Computed values

Q: What does DFT-LDA give for the (110) surface of RhAuCuZn (F-43m) (10.6 Å film)?
A: The DOS within ~0.2 eV of EF is 0.384 states/eV per atom.

Q: What does rev-vdW-DF2 give for Ta₃Mo (P2₁/m)?
A: The DOS within ~0.2 eV of EF is 0.901 states/eV per atom.